Simulation summary

At the SevenNet-l3i5 (machine-learned potential) level, HfSi2Ge3N8 [C2/m, monoclinic] shows a formation energy of -0.49 eV per atom. According to hybrid DFT (HSE06), Sr2ScAuO6 [Fm-3m, cubic] has a calculated band gap of 3.38 eV. At the DFT (PBEsol) level, SrNiRuGe2 [I-4m2, tetragonal] (biaxial ε_∥ = -3%, (001) plane) shows a lowest optical phonon at the zone centre (negative if imaginary) of 136.3 cm⁻¹. At the DFT (PBEsol) level, MoN [P63/mmc, hexagonal] (under uniaxial strain of -0.75% in the [0001] direction) shows a resistivity from phonons at 300 K (in the basal plane) of 11.15 μΩ cm, a resistivity from phonons at 300 K (along c) of 44.20 μΩ cm, an electron-phonon coupling constant λ of 0.638 and an electrons' mean free path at 300 K of 5.427 nm.